Calculated properties

amorphous SiO₂ with 4.1×10¹⁴ OH/cm², reaction [C2H2N3]* + Ru(EtCp)2 → EtCp* + [C2H2N3]Ru(EtCp) (Ru(EtCp)2 = bis(ethylcyclopentadienyl)ruthenium) at a full inhibitor layer of 1,2,4-triazole (bound by triazole + OH* → C2H2N3* + H2O; 3.4 per nm²), in-plane cell area 1.45 nm² by optB88-vdW//r²SCAN+rVV10 (remark: not checked against measurements; a higher saddle may lie on the way; from a constrained structure, not a true saddle; one patch of a glass that a learned potential made; the slab has a lower form) -> TS energy relative to separated reactants 2.00 eV, Ea from the adsorbed state 3.02 eV